Computed values

RPBE//r2SCAN+rVV10 gives the etch step *AlF + *O + HF(g) + H2O(g) → *AlF-F + *O-H + H2O(g) (HF splitting its H-F bond over AlF and O, with H2O as the proton's relay) on a-Al2O3 (7.2 F/nm²) (one Al at the site, pre-reaction Al–F 1.78 Å, Al–O 1.80/1.88/1.88/1.88 Å, 1.11 nm² supercell) (remark: not checked against measurements; a barrierless path may exist; a higher saddle may lie on the way; a lower path may exist; a surface atom is also pulled from its site; one patch of a glass that a learned potential made; one site of one small amorphous model; the saddle covers only a later part of the step; the surface is metastable, as it has a lower form) an activation barrier with respect to the path's initial configuration of 0.06 eV, a TS energy relative to isolated reactants of -1.75 eV and an overall energy barrier (largest increase from any state to a subsequent one, including desorption) of 0.54 eV.